[r2SCAN] ordered Hf0.5Zr0.5O2 (Pc, #7), substitutional Ga on the Hf site neighboring an O vacancy defect, on the O site with 2 Hf + 1 Zr neighbours at a mean 2.11 Å, net spin 0 μB at charge +1 and 1 μB at charge 0, in a metastable form at charge +1 (remark: one charge is never the lowest (negative U); from an extrapolated curve; such barriers missed their lab check, and real ones can be far lower): classical capture barrier from the configuration-coordinate curves (electron capture at charge +1) = 0.01 eV
[HISS] beta-Si3N4, substitutional P on the Si site neighboring an interstitial O atom, net spin 1 μB at charge -2 and 0 μB at charge -3, in a metastable form at charge -2 (remark: it has rearranged away from the named sites; one charge is never the lowest (negative U); such barriers missed their lab check, and real ones can be far lower): classical capture barrier from the configuration-coordinate curves (electron capture at charge -2) = 0.28 eV, Marcus capture barrier (electron capture at charge -2) = 0.38 eV, Marcus capture barrier (hole capture at charge -3) = 1.02 eV
[HSE06] cubic AlAs, Al vacancy defect, net spin 2 μB at charge +1 and 3 μB at charge 0, in a metastable form at charge +1 (remark: the same atoms are lower as another defect; may be a broken-symmetry spin state; the spin is unsure; such barriers missed their lab check, and real ones can be far lower): classical capture barrier from the configuration-coordinate curves (hole capture at charge 0) = 0.04 eV, Marcus capture barrier (hole capture at charge 0) = 0.03 eV
[HSE06] Ge-I, substitutional Al neighboring substitutional S, net spin 0 μB at charge +1 and 1 μB at charge 0 (remark: depends on the cell's size; from an extrapolated curve; such barriers missed their lab check, and real ones can be far lower): classical capture barrier from the configuration-coordinate curves (electron capture at charge +1) = 0.36 eV
[DD-r2SCAN] α-Al2O3 (R-3c, #167), substitutional Y on the Al site neighboring an O vacancy defect, net spin 1 μB at charge +1 and 0 μB at charge 0 (remark: such barriers missed their lab check, and real ones can be far lower): classical capture barrier from the configuration-coordinate curves (electron capture at charge +1) = 1.99 eV, Marcus capture barrier (electron capture at charge +1) = 1.66 eV
[HSE06] 4H-SiC, C self-interstitial neighboring the C self-interstitial, net spin 1 μB at charge +1 and 0 μB at charge 0 (remark: from an extrapolated curve; such barriers missed their lab check, and real ones can be far lower): classical capture barrier from the configuration-coordinate curves (hole capture at charge 0) = 0.05 eV
[HSE06] sinoite (Si2N2O), substitutional Bi on the Si site, net spin 0 μB at charge +1 and 1 μB at charge 0 (remark: such barriers missed their lab check, and real ones can be far lower): classical capture barrier from the configuration-coordinate curves (hole capture at charge 0) = 0.16 eV, Marcus capture barrier (hole capture at charge 0) = 0.11 eV
[r2SCAN] wurtzite GaN (P63mc), P on N's site next to a vacancy of N, net spin 0 μB at charge +1 and 1 μB at charge 0, in a metastable form at charge +1 (remark: such barriers missed their lab check, and real ones can be far lower): classical capture barrier from the configuration-coordinate curves (electron capture at charge +1) = 0.05 eV, Marcus capture barrier (electron capture at charge +1) = 0.05 eV, classical capture barrier from the configuration-coordinate curves (hole capture at charge 0) = 0.80 eV, Marcus capture barrier (hole capture at charge 0) = 0.68 eV